{"formula": "Ca2CoNbO6", "sg": "P21/c, #14", "case": "evaluated at temperature T = 600 K", "xc": "r2SCAN+U", "lattice contribution to the thermal conductivity parallel to a [W m-1 K-1]": 4.2, "phonon thermal conductivity along b [W m-1 K-1]": 4.0, "κ_lat (c axis) [W m-1 K-1]": 4.2}
{"formula": "I-copper tungsten sulfide", "xc": "r2SCAN", "powder SHG coefficient [pm/V]": 22.2, "max. d_SHG (all polarizations parallel) [pm/V]": 30.3, "Miller's delta [pm/V]": 0.149}
{"formula": "Cu3Sb4Sm3", "sg": "I-43d, #220", "case": "evaluated at temperature T = 600 K", "xc": "r2SCAN", "phonon frequency at which cumulative κ_lat reaches 50% of the total [cm^-1]": 41, "phonon frequency at which cumulative κ_lat reaches 90% of the total [cm^-1]": 116}
{"formula": "AuInS", "sg": "P21/c, #14", "case": "conduction electrons", "xc": "r2SCAN + spin-orbit coupling", "remark": "The undoped crystal's own electrons and holes change the coefficient by 10 μV/K or more up to 10¹⁸ per cm³ at 900 K, and the second set's often at heavier doping and lower temperature too. Those values hang on the gap, and on giving electrons and holes the same relaxation time. r2SCAN usually makes a gap too narrow. HSE06 gives these bands a gap of 1.37 eV", "Seebeck coefficient at 900 K and a carrier concentration of 1e+18 cm⁻³ [μV K⁻¹]": -644, "Seebeck coefficient at 900 K and a carrier concentration of 1e+19 cm⁻³ [μV K⁻¹]": -476, "Seebeck coefficient at 900 K and a carrier concentration of 1e+20 cm⁻³ [μV K⁻¹]": -281, "Seebeck coefficient at 900 K and a carrier concentration of 1e+21 cm⁻³ [μV K⁻¹]": -110}
{"formula": "CdCu2O4", "sg": "I41/a, #88", "case": "evaluated at temperature T = 600 K", "xc": "r2SCAN", "phonon frequency at which cumulative κ_lat reaches 50% of the total [cm^-1]": 64, "phonon frequency at which cumulative κ_lat reaches 90% of the total [cm^-1]": 197}
{"formula": "CdK2Sb2Sr", "sg": "Pmc21, #26", "case": "conduction electrons", "xc": "r2SCAN + spin-orbit coupling", "remark": "The undoped crystal's own electrons and holes change the coefficient by 10 μV/K or more up to 10¹⁸ per cm³ at 900 K, and the second set's often at heavier doping and lower temperature too. Those values hang on the gap, and on giving electrons and holes the same relaxation time. r2SCAN usually makes a gap too narrow. HSE06 gives these bands a gap of 0.73 eV", "Seebeck coefficient at 600 K and a carrier concentration of 1e+18 cm⁻³ [μV K⁻¹]": -352, "Seebeck coefficient at 600 K and a carrier concentration of 1e+19 cm⁻³ [μV K⁻¹]": -175, "Seebeck coefficient at 600 K and a carrier concentration of 1e+20 cm⁻³ [μV K⁻¹]": -73}
{"formula": "RbMnF4", "sg": "P21/c", "case": "at 300 K", "xc": "r2SCAN+U", "lattice contribution to the thermal conductivity parallel to a [W m-1 K-1]": 0.73, "phonon thermal conductivity along b [W m-1 K-1]": 1.1, "κ_lat (c axis) [W m-1 K-1]": 1.3}
{"formula": "AsRhTi", "sg": "Pnma, #62", "xc": "r2SCAN", "average phonon frequency ⟨ω⟩ [cm^-1]": 191, "Debye temperature θ_D from the average phonon frequency [K]": 367, "largest gap in the phonon spectrum [cm^-1]": 0, "vibrational zero-point energy [meV atom⁻¹]": 35.5, "specific heat capacity at constant volume c_V (T = 298 K) [J/(g K)]": 0.307}